Simulation summary

| compound | space group | theory | result |
|---|---|---|---|
| Li$_{3}$SrP$_{2}$ | #12 | DFT-r2SCAN | nearest neighbours (P–P) 2.25 Å; nearest neighbours (Li–P) 2.45 Å; nearest neighbours (Sr–P) 3.17 Å |
| Pt4Zn | I4/m | DFT-r2SCAN | volume 15 Å³ per atom |
| CaNiSi$_{2}$ | #63 | DFT-r2SCAN | resistivity times mean free path along worst axis 20.3 ×10⁻¹⁶ Ω m² |
| RbHg2F8 | P-1 | DFT-r2SCAN | mean Bader charge (Rb) 0.94 e; mean Bader charge (Hg) 1.75 e; mean Bader charge (F) -0.55 e |
| Li$_{4}$CoSiO$_{6}$ | #5 | r2SCAN+U | mean field temperature 9.2 K; Curie Weiss temperature 9.1 K |
| TaS$_{2}$ | #194 | r2SCAN+rVV10 | electrons per atom (filled shells, Ta 5d) 3.8; electrons per atom (filled shells, S 3p) 4.4; band centre from the Fermi level (filled shells, S 3p) -3.36 eV |
| Ge$_{3}$Te$_{2}$Se | #156 | DFT-HSE06 | theoretical least direct gap 0.92 eV; theoretical band gap with spin-orbit coupling 0.58 eV; theoretical least direct gap with spin-orbit coupling 0.88 eV |
| LaScF$_{6}$ | #225 | DFT-r2SCAN | field gradient Vzz (La) 0.00 ×10²¹ V/m²; field gradient Vzz (Sc) 0.00 ×10²¹ V/m²; field gradient Vzz (F) 4.00 ×10²¹ V/m²; field gradient's asymmetry (F) 0.00 |
| Sc$_{8}$Co$_{2}$Al | #12 | DFT-r2SCAN | states at the Fermi level 0.83 per eV per atom |
| PdCu$_{2}$Au$_{6}$ | #12 | DFT-r2SCAN | reflectance (450 nm) 51 %; reflectance (550 nm) 58 %; reflectance (633 nm) 64 %; reflectance (650 nm) 65 % |
| CdSeO$_{4}$·H$_{2}$O | #14 | r2SCAN shifted to the HSE06 gap | refractive index at long wavelengths 1.72; electronic permittivity 2.97; refractive index at 589 nm 1.74; birefringence at long wavelengths 0.068; birefringence at 589 nm 0.069; Abbe number 48 |
| LiY5Se8 | F-43m | DFT-HSE06 | theoretical band gap 2.8 eV |